We ran Boltzmann equation in r2SCAN on tetragonal C5N4 in I-4 (temperature: 1200) and found that its mean lattice thermal conductivity at 1200 K by the Boltzmann equation in r2SCAN is 55.94 W/(m K), its lattice thermal conductivity in its worst direction at 1200 K by the Boltzmann equation in r2SCAN is 55.89 W/(m K), its ratio of the best direction's lattice thermal conductivity to the worst's at 1200 K by the Boltzmann equation in r2SCAN is 1.00, its mean width of the phonons, as a share of their frequency, at 1200 K by the Boltzmann equation in r2SCAN is 0.60 % and its share of the lattice thermal conductivity that is tunnelling between modes at 1200 K by the Boltzmann equation in r2SCAN is 2.00 %.